bare h-La2O3(0001), C atom (in C5H7O2; bonded to H and 2 C) of reacted acetylacetone (enol) (split into C5H7O2 (on La) and H (on O)), surface concentration Γ = 0.83 nm⁻² by r2SCAN+rVV10 (remark: other products may be lower) -> carbon–hydrogen bond length 1.08 angstrom, C-C bond distance 1.41 angstrom, z coordinate relative to the highest non-hydrogen atom of the slab without adsorbate 2.6 angstrom
gaseous SnCl2(C2H4), name: dichloro(ethylene)tin by G0W0@ωB97X-D3(BJ)//ωB97X-D3(BJ) (remark: not checked against measurements) -> electron binding energy of occupied level 8, numbered downward from the highest with degenerate levels taken together 15.6 eV, electron binding energy of occupied level 9, numbered downward from the highest with degenerate levels taken together 15.8 eV, electron binding energy of occupied level 10, numbered downward from the highest with degenerate levels taken together 17.3 eV, electron binding energy of occupied level 11, numbered downward from the highest with degenerate levels taken together 20.5 eV, electron binding energy of occupied level 12, numbered downward from the highest with degenerate levels taken together 23.8 eV, electron binding energy of occupied level 13, numbered downward from the highest with degenerate levels taken together 24.4 eV
SiO2 (amorphous, surface OH: 4.1 nm⁻²), band of the Si-O stretch of OH bonded to Si (mixed with the Si-O stretch of O bonded to Hf and Si; one mode per cell) at the reacting site before the step O-H* + (O)2HfCl2* → (O)3HfCl* + HCl (earlier: HfCl4 binds at O-H and loses Cl as HCl, then the grafted group loses Cl as HCl to another O-H), 1.5 nm² surface cell by PBEsol (remark: one small patch, and a learned potential made the glass) -> average length of the stretching bonds 1.609 angstrom
atomic H adsorbed on Si-terminated C54-TiSi2(111) precovered with 5.9 I per nm², supercell area of 1.36 nm² by RPBE//rev-vdW-DF2 (remark: the same calculation in rev-vdW-DF2 missed its lab check on clean surfaces; the surface itself rearranges; the layer has a lower arrangement that the search missed) -> formation energy E_f with respect to gaseous H2 0.22 eV, ΔΔE_ads vs. clean surface (positive = weaker binding) 0.35 eV
an N dangling bond (backed by two Si) with added H near the interface of Si3N4 on the polar faces of GaN, 1.8 Å into the amorphous Si3N4 from interface 2, the N face, (000-1), of GaN against Si3N4 by HISS (remark: one site in one model; a lower structure may be missing; not checked against measurements) -> reaction energy ΔE of passivation by atom exchange with H2 molecules, for a Fermi level in the middle of the GaN band gap (ΔE < 0 if exothermic) -2.35 eV
HfSiO4 in non-crystalline form, reaction Si-O + CH3OH → Si-OCH3 + H-O of one molecule with one Si-O bond, Si–O scission at a site chosen as representative, 1.63 Å bond, target Si bound to 4 O, leaving-group O shared by 1 Si and 1 Hf with a bridging angle of 137° by r2SCAN+rVV10 (remark: a learned potential made the glass; other bonds change too) -> zero-point vibrational energy correction for the pre-reactive complex with respect to the separated molecule and glass 0.12 eV
one Br atom on suspended graphene containing a double vacancy with its 4 rim C atoms replaced by N by HSE06-D3(BJ) on r2SCAN+rVV10 geometries (remark: r2SCAN+rVV10 missed the one such barrier measured; the atom probably desorbs more easily than it passes; partly strain, at r2SCAN+rVV10's lattice constant) -> permeation barrier across the sheet relative to the landing site 3.63 eV
beta-silicon nitride, S atom occupying a N lattice site, site: N 2c (3-fold axis), charge state: -1, 1E20 defects/cc, w/o free-carrier scattering by HSE06 (partly with r2SCAN force constants) + T-matrix and Boltzmann transport (remark: the same calculation in r2SCAN missed its lab check on dopants that give free carriers; the defect's scattering is probably a little low; this method makes the pure crystal's conductivity far too high) -> average phonon-defect relaxation rate 1/τ at 2 THz, force-constant change only 0.52 ns⁻¹, average phonon-defect relaxation rate 1/τ at 3 THz, force-constant change only 7.5 ns⁻¹, average phonon-defect relaxation rate 1/τ at 4 THz, force-constant change only 9.6 ns⁻¹, average phonon-defect relaxation rate 1/τ at 6 THz, force-constant change only 140 ns⁻¹, average phonon-defect relaxation rate 1/τ at 8 THz, force-constant change only 140 ns⁻¹, average phonon-defect relaxation rate 1/τ at 12 THz, force-constant change only 130 ns⁻¹
single added water, H₂O or 2OH, in amorphous Ga–Zn–O (Ga:Zn = 1:2 at.), at a site beside a void where it rests at charge 0 as two hydroxyls, with O bonded to Ga at 1.86 Å, Ga at 1.88 Å, and O bonded to Zn at 2.01 Å, Zn at 2.06 Å, Zn at 2.07 Å by HSE06 (relaxed in HSE06) (remark: a learned potential made the glass; not checked against measurements, and a related check on crystals missed; one site in one model; includes a lasting rearrangement of the glass) -> ΔE(molecule → 2 OH) -0.22 eV
gas-phase ligand exchange between WBr5 and SiH2Cl2 to form WHBr4 and SiHBrCl2 by ωB97M-V//ωB97X-D3(BJ) -> Eckart-barrier tunneling enhancement factor at the highest saddle point at 100 °C 1, Eckart-barrier tunneling enhancement factor at the highest saddle point at 200 °C 1, Eckart-barrier tunneling enhancement factor at the highest saddle point at 300 °C 1, Eckart-barrier tunneling enhancement factor at the highest saddle point at 400 °C 1
3C-silicon carbide, Si-on-C antisite defect, 3C polytype, charge +1, spin 1/2, about Cs symmetry, nucleus: Si with 3 C at 1.87 to 1.88 Å and 1 Si at 2.16 Å, 2.16 Å from the atom with the most spin by HSE06 -> net unpaired spin inside the atomic Voronoi polyhedron 0.008 electrons, spin-up minus spin-down s occupation in the atom's PAW sphere -0.001 electrons, site-projected net spin of p character (PAW sphere) 0.001 electrons, atomic d spin population ρd (PAW sphere) 0.004 electrons
rutile germania, Al atom occupying a Ge lattice site complexed with an Al atom occupying a Ge lattice site, charge -1, spin 1/2, about Cs symmetry, nucleus: Al with 6 O at 1.84 to 1.97 Å, part of the defect, 1.97 Å from the atom with the most spin by HSE06 -> ²⁷Al quadrupolar coupling constant -4.27 MHz, asymmetry parameter of the electric-field-gradient (EFG) tensor 0.05, net unpaired spin inside the atomic Voronoi polyhedron -0.006 electrons, spin-up minus spin-down s occupation in the atom's PAW sphere -0.002 electrons, site-projected net spin of p character (PAW sphere) -0.004 electrons, atomic d spin population ρd (PAW sphere) -0.002 electrons
amorphous oxide with a metal composition of In:Ga:Zn = 4:1:1, In atom (bonded to 5 O; 2.63 Å from the defect) at interstitial H (charge -1; as a hydroxyl; nearest metals Zn at 2.3 Å, In at 2.6 Å, In at 2.6 Å, Zn at 2.9 Å and In at 3.0 Å) by r2SCAN (remark: such values missed their lab check, which had only other elements; a learned potential made the glass; it may ionize in a larger cell; metals trap two of the electrons, and in HSE06 such forms are almost never as stable as charge +1) -> C_Q(¹¹⁵In) 344 MHz, EFG tensor asymmetry 0.81
reaction Rh(C2H4)2(acac)* → Rh(C2H4)2* + acac* on Rh(211) precovered with 7.9 O per nm², 1.78 nm² cell, acac: acetylacetonate by r2SCAN+rVV10//rev-vdW-DF2 (remark: the same calculation in rev-vdW-DF2 missed its lab check on clean surfaces' barriers; the barrier may be too high, as the path starts above the reactants' lowest state; the saddle has no imaginary mode on a rigid slab; the layer rearranges into a higher form than its reference, and a lower one may exist; DFT didn't follow the whole path; the slab's lower magnetic state isn't used; it binds differently on the clean surface) -> change in apparent activation energy relative to the clean surface, both measured from the gas phase 2.18 eV
one HCl molecule on freestanding h-BN monolayer with a 13-atom hole formed by removing the three rings about one B, its 9 dangling-bond rim atoms each capped by one H by HSE06-D3(BJ) on r2SCAN+rVV10 geometries (remark: r2SCAN+rVV10 missed its lab check on the few such cases measured) -> physisorption energy (negative if bound) -0.288 eV
HfZrO4 (HZO) [Pc], Pt atom occupying a Hf lattice site, polar orthorhombic phase, Hf and Zr in alternate (001) planes, charge -1, spin 1/2, about C1 symmetry, nucleus: Pt with 5 O at 2.02 to 2.20 Å, part of the defect and with the most spin by HSE06 (remark: transition-metal guests' couplings missed their lab check; much of the isotropic part may be the PAW potential's error; the orbital term is left out, and may be large) -> isotropic hfcc for ¹⁹⁵Pt 1571 MHz
Al(111) (clean surface), ordered monolayer of the carboxylic acid C7HF5O2 (R-COOH → RCOO* + ½ H2, R = pentafluorophenyl), 2.9 molecules/nm², 1 per cell by rev-vdW-DF2 (remark: this kind of calculation missed its lab check) -> ML thickness (top atom of uncoated substrate to top atom of film, leaving out H) 8.1 angstrom
gaseous MnCp(CO)(PH3)⁺, sextet, cation of: carbonyl(cyclopentadienyl)(phosphine)manganese by B2GP-PLYP-D3(BJ)//ωB97X-D3(BJ) (remark: a ground state's spin is unsure) -> electronic spin-state splitting E_quartet − E_sextet 0.09 eV
Ni segregant at the coincidence interface between Ir(111) and β-Si3N4(0001), one impurity atom per 1.60 nm², near-coincidence match of 25:3 surface cells, in-plane rotation 30°, misfit accommodated by straining Si3N4 3.2% and 3.2% by r2SCAN (remark: this method missed its lab check; an idealized interface, with no sites tried inside the Si3N4; the fracture surfaces are metastable; includes a transfer of charge that parted faces wouldn't have) -> change in Griffith work of interfacial separation per solute atom (Rice-Wang, negative if embrittling), solute on the Si3N4 fracture surface 0.86 eV, ΔW_sep (solute on the Si3N4 fracture surface) 0.09 J/m²
amorphous In-Zn-O with In:Zn = 1:3, In atom (with a share of the trapped electrons; neighbours O at 2.14, 2.16, 2.17 and 2.22 Å; nearest metal In at 2.93 Å; 1.98 Å from the defect) at an O vacancy (charge 0; the missing O was bonded to 2 In and 1 Zn; nearest metals In at 2.0 Å, In at 2.1 Å, Zn at 2.6 Å, Zn at 2.8 Å and Zn at 3.4 Å) by LAK ΔSCF on r2SCAN geometries (remark: not checked against measurements; a learned potential made the glass; it may ionize in a larger cell) -> XPS chemical shift ΔEb of the In 3d level relative to its mean in the defect-free film -0.56 eV
silicon monovacancy near the interface of Si4O5N2 with the (001) face of silicon, 3.4 Å from interface 1 into the Si, bonded to 4 Si atoms by HSE06 (remark: one site in one model; a nearby site is lower; a lower state of another sort isn't counted; a broken-symmetry spin state; this method missed its lab check) -> thermodynamic transition level ε(0/-1) relative to the valence band maximum of amorphous Si4O5N2 3.23 eV, trap level (0/-1) below EC of a-Si4O5N2 2.77 eV
fluorinated wurtzite ZnO(10-10) slab, 11.9 F per nm², C atom (bonded to 2 H, O and C) of intact adsorbed EtOH, surface concentration Γ = 0.75 nm⁻² by HSE06 ΔSCF on r2SCAN+rVV10 geometries (remark: its lab check passed, but had no case like this; the surface is metastable, as it has a lower form) -> C 1s BE (vs. E_vac of the adsorbate-free surface, one-point calibration to experiment) 292.57 eV
Zr (zirconium) [P6_3/mmc], substitutional Si on the Zr site at a prismatic ⟨a⟩ edge dislocation, 1/3⟨11-20⟩(1-100) slip system, line direction ξ = [0001], 1 defect per 10.2 Å of line length by RPBE on PBEsol geometries (remark: the same calculation in r2SCAN missed its lab check in other metals) -> binding energy to the dislocation (positive = attractive) 0.85 eV
HfO2(-111) (monoclinic, fluorinated, F coverage 18.3 nm⁻²), surface Hf atom (bonded to 3 O, 4 F and H; 2.2 Å below the adsorbate-free surface's top heavy atom) beside intact adsorbed SiH3(NiPr2), surface concentration Γ = 0.76 nm⁻² by HSE06 ΔSCF on r2SCAN+rVV10 geometries (remark: its lab check passed, but had no case like this; the surface is metastable, as it has a lower form; a bond of the surface opens; less sure, as electrons probably drifted into a level that the hole pulls down; less sure for a transition metal in a compound) -> hafnium 4f7/2 core-electron binding energy shift (ΔCEBE) from the same level in the substrate 0.67 eV